Computed values

Within transition-state theory on PBE0-D3(BJ), the gas-phase reaction PbH2 → Pb + H2 (remark: not checked against measurements; the products need a change of spin) is found to have a log10[k∞(200 °C)/s⁻¹] of 3.2, a log10[k∞(300 °C)/s⁻¹] of 4.9 and a log10[k∞(400 °C)/s⁻¹] of 6.2. the gas-phase reaction W(NEt2)5 → W(NHEt)(NEt2)4 + C2H4 was studied in transition-state theory on r2SCAN-D4//PBE0-D3(BJ) (remark: not checked against measurements), where its log10[k∞(200 °C)/s⁻¹] equals -15.2, its log10[k∞(300 °C)/s⁻¹] equals -10.1 and its log10[k∞(400 °C)/s⁻¹] equals -6.6. Within transition-state theory on ωB97M-V//PBE0-D3(BJ), the gas-phase reaction PH2(NEt2) → PH2(NHEt) + C2H4 (remark: not checked against measurements) is found to have a log10[k∞(200 °C)/s⁻¹] of -18.5, a log10[k∞(300 °C)/s⁻¹] of -12.9 and a log10[k∞(400 °C)/s⁻¹] of -9.0. Within transition-state theory on PBE0-D3(BJ), the gas-phase reaction Sc(OiPr)3 → Sc(OH)(OiPr)2 + propene (remark: not checked against measurements) is found to have a log10[k∞(200 °C)/s⁻¹] of -16.9, a log10[k∞(300 °C)/s⁻¹] of -11.6 and a log10[k∞(400 °C)/s⁻¹] of -7.9. Within transition-state theory on r2SCAN-D4//PBE0-D3(BJ), the gas-phase reaction SnCl3(O2CH) → SnHCl3 + CO2 (remark: not checked against measurements) is found to have a log10[k∞(200 °C)/s⁻¹] of -3.9, a log10[k∞(300 °C)/s⁻¹] of -0.9 and a log10[k∞(400 °C)/s⁻¹] of 1.3. Within transition-state theory on ωB97M-V//PBE0-D3(BJ), the gas-phase reaction In(NEtMe)3 → In(NHMe)(NEtMe)2 + C2H4 (remark: not checked against measurements) is found to have a log10[k∞(200 °C)/s⁻¹] of -15.9, a log10[k∞(300 °C)/s⁻¹] of -10.8 and a log10[k∞(400 °C)/s⁻¹] of -7.2. Within transition-state theory on PBE0-D3(BJ), the gas-phase reaction Mo(OiPr)4 → MoH(OiPr)3 + Me2CO (remark: not checked against measurements; a ground state's spin is unsure) is found to have a log10[k∞(200 °C)/s⁻¹] of -0.1, a log10[k∞(300 °C)/s⁻¹] of 2.2 and a log10[k∞(400 °C)/s⁻¹] of 3.9. the gas-phase reaction Sn(tBu)(NMe2)3 → SnH(NMe2)3 + Me2C=CH2 was studied in transition-state theory on r2SCAN-D4//PBE0-D3(BJ) (remark: not checked against measurements), where its log10[k∞(200 °C)/s⁻¹] equals -17.9, its log10[k∞(300 °C)/s⁻¹] equals -12.4 and its log10[k∞(400 °C)/s⁻¹] equals -8.5. the gas-phase reaction BH2(tBu) → BH3 + Me2C=CH2 was studied in transition-state theory on ωB97M-V//PBE0-D3(BJ) (remark: not checked against measurements; the saddle lies below the separated products), where its log10[k∞(200 °C)/s⁻¹] equals 4.3, its log10[k∞(300 °C)/s⁻¹] equals 5.7 and its log10[k∞(400 °C)/s⁻¹] equals 6.7. Within transition-state theory on ωB97M(2)//ωB97M-V, the gas-phase reaction Pb(OMe)2 → PbH(OMe) + HCHO (remark: not checked against measurements; the saddle lies below the separated products) is found to have a log10[k∞(200 °C)/s⁻¹] of -1.8, a log10[k∞(300 °C)/s⁻¹] of 0.9 and a log10[k∞(400 °C)/s⁻¹] of 2.7. Within transition-state theory on PBE0-D3(BJ), the gas-phase reaction Se(OtBu)2 → Se(OH)(OtBu) + Me2C=CH2 (remark: not checked against measurements) is found to have a log10[k∞(200 °C)/s⁻¹] of -8.5, a log10[k∞(300 °C)/s⁻¹] of -4.5 and a log10[k∞(400 °C)/s⁻¹] of -1.7. the gas-phase reaction ZnH(tBu) → ZnH2 + Me2C=CH2 was studied in transition-state theory on CCSD(T)//PBE0-D3(BJ) (remark: not checked against measurements), where its log10[k∞(200 °C)/s⁻¹] equals -7.2, its log10[k∞(300 °C)/s⁻¹] equals -3.5 and its log10[k∞(400 °C)/s⁻¹] equals -0.9.